First-principles data

Q: What does PBEsol give for ordered Sn<sub>0.5</sub>Ge<sub>0.5</sub>S [P4/mmm, no. 123]?
A: The K<sub>0</sub> is 65 GPa.

Q: What does PET-OMat-S (machine-learned potential) give for Ta3Ga [Pm-3n]?
A: The K<sub>0</sub> is 175 GPa.

Q: What does r2SCAN give for WS<sub>3</sub> (tungsten trisulphide) [Pm-3m, no. 221]?
A: The K<sub>0</sub> is 103 GPa.

Task: estimate the SevenNet-0 (machine-learned potential) result for MoGeO4 [Cmmm] (remark: doubtful: it relaxed to a cell whose proportions differ from the given one's by over 8%).
Answer: K<sub>0</sub> 204 GPa

Task: estimate the PBEsol result for anatase hafnium dioxide [I4<sub>1</sub>/amd, no. 141].
Answer: K<sub>0</sub> 197 GPa
In the lab, HfO2 (PbCl2 type, Pnma) shows a bulk modulus of 340 GPa.

Task: estimate the GFN1-xTB (tight binding) result for zinc-blende Si<sub>0.5</sub>Ge<sub>0.5</sub>.
Answer: K<sub>0</sub> 76 GPa

Task: estimate the PBEsol result for RbS<sub>2</sub>Y [R-3m, no. 166].
Answer: K<sub>0</sub> 47 GPa

Q: What does SevenNet-0 (machine-learned potential) give for YNbO<sub>4</sub> (yttrium orthoniobate) [P-1, no. 2]?
A: The K<sub>0</sub> is 106 GPa.

Q: What does MEAM (force field) give for FeMnNi<sub>2</sub> [Cmmm, no. 65]?
A: The K<sub>0</sub> is 169 GPa.

Q: What does LDA give for ordered In<sub>0.5</sub>Al<sub>0.5</sub>P [P3m1, no. 156]?
A: The K<sub>0</sub> is 77 GPa.

Task: estimate the SevenNet-l3i5 (machine-learned potential) result for CdMgSe<sub>4</sub>Zn<sub>2</sub> [P3m1, no. 156].
Answer: K<sub>0</sub> 48 GPa

Q: What does GFN1-xTB (tight binding) give for As<sub>3</sub>Ga<sub>7</sub>P<sub>4</sub> [Cm, no. 8]?
A: The K<sub>0</sub> is 64 GPa.

Task: estimate the PET-OMat-S (machine-learned potential) result for AsInNi<sub>2</sub> [Pmn2<sub>1</sub>, no. 31].
Answer: K<sub>0</sub> 110 GPa

Task: estimate the PET-MAD-S 1.6 (machine-learned potential) result for SrSi<sub>2</sub> (strontium disilicide) [Pnma, no. 62].
Answer: K<sub>0</sub> 40 GPa
In experiments on SrSi2 (SrSi2 type, P4332), the bulk modulus is 50.3 GPa.

Q: What does PBEsol give for AlIn<sub>2</sub>N<sub>3</sub> [P3m1, no. 156]?
A: The K<sub>0</sub> is 152 GPa.

Task: estimate the SCAN result for cubic perovskite lead titanium oxide (Pmmm prior to relaxation).
Answer: K<sub>0</sub> 206 GPa
Measurements on PbTiO3 (P4mm) find a bulk modulus of 81.56 GPa.